Computed values

Task: estimate the r2SCAN result for Ca$_2$AuBi [Fm$\bar{3}$m].
Answer: E$_f$ -0.93 eV/atom

Q: What does r²SCAN+rVV10 give for molybdenum trichloride oxide (MoOCl$_3$) [P2$_1$/c]?
A: The maximum local magnetic moment is 0.36 μ_B, the magnetization is 0.00 T and the energy of the lowest non-ferromagnetic order relative to the ferromagnetic state is -1 meV per magnetic atom.

Task: estimate the HSE06 result for Li$_2$ThO$_3$ [Cmmm].
Answer: calculated smallest direct band-gap energy E$_g$,dir 5.03 eV

Task: estimate the r²SCAN+U result for NiMn$_8$Cl$_{18}$ [P$\bar{3}$m1].
Answer: maximum local magnetic moment 4.49 μ_B, magnetization 0.73 T and energy of the lowest non-ferromagnetic order relative to the ferromagnetic state -15 meV per magnetic atom

Task: estimate the PBE+U result for BiVO3 [Cc].
Answer: ρ 8.00 g/cm³

Task: estimate the r²SCAN+U result for K$_2$MnVBr$_6$ [P2$_1$/c].
Answer: volume 28.8 Å³/atom

Q: What does r2SCAN give for Li$_3$BaF$_5$ [R3m]?
A: The volume is 11.4 Å³/atom.

Q: What does r2SCAN give for LiRhPtGa [F$\bar{4}$3m]?
A: The ρ is 11.94 g/cm³, the energy relative to competing phases is -10 meV/atom, the crystal binding energy relative to isolated atoms is 4.62 eV/atom and the density of states at the Fermi level is 0.27 per eV per atom.

Q: What does r²SCAN+U give for BiMnTaO6 [P-31c]?
A: The maximum local magnetic moment is 2.62 μ_B, the magnetization is 0.00 T and the energy of the lowest non-ferromagnetic order relative to the ferromagnetic state is -1.4 meV per magnetic atom.

Q: What does r²SCAN+rVV10 give for PtC$_6$Te$_2$ [P$\bar{3}$m1]?
A: The ρ is 5.86 g/cm³, the crystal binding energy relative to isolated atoms is 6.46 eV/atom and the density of states at the Fermi level is 0.004 per eV per atom.

Q: What does r²SCAN+rVV10 give for Sr5Pb2S2I10 [P3m1]?
A: The ρ is 4.76 g/cm³ and the crystal binding energy relative to isolated atoms is 3.57 eV/atom.

Q: What does HSE06 give for RbBa$_2$Nb$_3$O$_{10}$ [P1]?
A: The calculated E$_g$ is 3.54 eV.

Q: What does PBE give for La$_4$Zr$_3$O$_{12}$ [P1]?
A: The volume is 15.1 Å³/atom.

Q: What does r2SCAN give for LiCoSi$_2$ [Fm$\bar{3}$m]?
A: The ρ is 4.68 g/cm³, the crystal binding energy relative to isolated atoms is 4.12 eV/atom and the density of states at the Fermi level is 0.166 per eV per atom.

Task: estimate the RPBE against the same mixture relaxed again result for Li$_3$DyS$_3$ [Pm] (compare: mixture).
Answer: ΔE$_{RPBE}$ vs. competing-phase mixture 21 meV/atom

Q: What does r2SCAN give for Y$_3$ScH$_4$ [Fm$\bar{3}$m]?
A: The magnetization M is 0.00 μB per atom.

Q: What does HSE06 give for Nd$_2$ZnO$_4$ [Pmm2] (remark: 4f levels left out)?
A: The calculated E$_g$ is 3.37 eV.

Q: What does r2SCAN give for ZnNi2B [Cmcm, No. 63] (NM calculation)?
A: The E$_f$ is -0.19 eV/atom.

Q: What does PBE give for CsTl$_4$I$_5$ [C2/m]?
A: The magnetization M is 0.00 μB per atom.

Q: What does HSE06 give for Tl2C15F2 [P1]?
A: The calculated smallest direct band-gap energy E$_g$,dir is 0.17 eV.

Task: estimate the r2SCAN result for YNpCN [P4/nmm].
Answer: G 86 GPa and modulus of elasticity in tension 216 GPa

Task: estimate the HSE06 result for Rb$_2$AgF [R$\bar{3}$m].
Answer: calculated smallest direct band-gap energy E$_g$,dir 1.72 eV

Task: estimate the r²SCAN+U result for CsCuCrF6 [Imma].
Answer: volume 15.3 Å³/atom

Q: What does r2SCAN give for SrIrO$_3$ [R$\bar{3}$c]?
A: The volume is 12.3 Å³/atom.